DFT results

amorphous InGaZnO4 of low density (5.24 g/cm³), In atom (bonded to 5 O; 3.80 Å from the defect) at an O vacancy holding one H (charge +1; as H on metal; the missing O was bonded to 2 In and 1 Ga; nearest metals Ga at 1.8 Å, In at 2.3 Å, In at 2.4 Å, Ga at 3.3 Å and In at 3.4 Å); LAK on r2SCAN geometries (remark: such values missed their lab check, which had only other elements; a learned potential made the glass); quadrupole coupling C_Q of ¹¹⁵In 162 MHz
non-crystalline In–Ga–Zn oxide with [In]:[Ga]:[Zn] = 2:3:1, In atom (bonded to 5 O at 2.05 to 2.22 Å), defect-free, melt-quenched sample 2; r2SCAN (remark: such values missed their lab check, which had only other elements; a learned potential made the glass); quadrupole coupling C_Q of ¹¹⁵In 226 MHz; field-gradient asymmetry η 0.47
a-In2O3, In atom (bonded to 6 O at 2.09 to 2.53 Å), defect-free, melt-quenched sample 1; r2SCAN with semicore states (remark: such values missed their lab check, which had only other elements; a learned potential made the glass); quadrupole coupling C_Q of ¹¹⁵In -283 MHz
non-crystalline In–Ga–Zn oxide with [In]:[Ga]:[Zn] = 3:1:1, In atom (bonded to 5 O at 2.06 to 2.38 Å), defect-free, melt-quenched sample 1; r2SCAN (remark: such values missed their lab check, which had only other elements; a learned potential made the glass); quadrupole coupling C_Q of ¹¹⁵In 220 MHz; field-gradient asymmetry η 0.86
non-crystalline In–Ga–Zn oxide with [In]:[Ga]:[Zn] = 1:1:2, In atom (bonded to 6 O at 2.06 to 2.49 Å), defect-free, melt-quenched sample 2; r2SCAN (remark: such values missed their lab check, which had only other elements; a learned potential made the glass); quadrupole coupling C_Q of ¹¹⁵In 390 MHz; field-gradient asymmetry η 0.67
non-crystalline In–Ga–Zn oxide with [In]:[Ga]:[Zn] = 1:3:2, In atom (bonded to 5 O; 2.65 Å from the defect) at an O vacancy holding two H (charge +2; as one H on metal and a hydroxyl; the missing O was bonded to 2 In, 1 Ga and 1 Zn; nearest metals Ga at 1.7 Å, In at 2.2 Å, Zn at 2.6 Å, In at 2.7 Å and Ga at 3.7 Å); HSE06 on r2SCAN geometries (remark: such values missed their lab check, which had only other elements; a learned potential made the glass); quadrupole coupling C_Q of ¹¹⁵In -453 MHz
In-Ga-O in the amorphous phase (In:Ga at. ratio 3:1), In atom (bonded to 6 O at 2.13 to 2.32 Å), defect-free, melt-quenched sample 4; r2SCAN (remark: such values missed their lab check, which had only other elements; a learned potential made the glass; the sign means little, as η is near 1); quadrupole coupling C_Q of ¹¹⁵In 166 MHz; field-gradient asymmetry η 0.98
amorphous In-Ga oxide (In:Ga = 1:1), In atom (bonded to 4 O; to 6 O without the defect; 2.63 Å from the defect) at an O vacancy (charge 0; the missing O was bonded to 1 In and 2 Ga; nearest metals Ga at 1.4 Å, Ga at 1.6 Å, In at 2.6 Å, In at 3.8 Å and In at 3.9 Å); HSE06 on r2SCAN geometries (remark: such values missed their lab check, which had only other elements; a learned potential made the glass); quadrupole coupling C_Q of ¹¹⁵In -456 MHz
non-crystalline In–Ga–Zn oxide with [In]:[Ga]:[Zn] = 10:1:1, In atom (bonded to 5 O at 2.06 to 2.21 Å) (the 2nd highest in coupling of 3 such), defect-free, melt-quenched sample 1; HSE06 on r2SCAN geometries (remark: such values missed their lab check, which had only other elements; a learned potential made the glass); quadrupole coupling C_Q of ¹¹⁵In -189 MHz
amorphous In-Ga oxide (In:Ga = 2:1), In atom (bonded to 5 O; 3.20 Å from the defect) at interstitial H (charge +1; as a hydroxyl; nearest metals Ga at 2.4 Å, In at 2.7 Å, Ga at 2.8 Å, Ga at 3.0 Å and In at 3.2 Å); HSE06 on r2SCAN geometries (remark: such values missed their lab check, which had only other elements; a learned potential made the glass); quadrupole coupling C_Q of ¹¹⁵In -228 MHz
amorphous In-Ga-Zn oxide (In:Ga:Zn = 1:4:1), In atom (bonded to 6 O at 2.06 to 2.62 Å), defect-free, quenched sample 2; LAK on r2SCAN geometries (remark: such values missed their lab check, which had only other elements; a learned potential made the glass); quadrupole coupling C_Q of ¹¹⁵In -146 MHz
non-crystalline In–Ga–Zn oxide with [In]:[Ga]:[Zn] = 5:1:3, In atom (bonded to 5 O and 1 H; to 6 O without the defect; 2.02 Å from the defect) at an O vacancy holding one H (charge -1; as H on metal; the missing O was bonded to 3 In and 1 Zn; nearest metals In at 1.9 Å, Zn at 2.3 Å, In at 2.3 Å, In at 2.5 Å and In at 3.7 Å); r2SCAN (remark: such values missed their lab check, which had only other elements; a learned potential made the glass; it may ionize in a larger cell; metals trap two of the electrons, and in HSE06 such forms are almost never as stable as charge +1); quadrupole coupling C_Q of ¹¹⁵In 91 MHz; field-gradient asymmetry η 0.56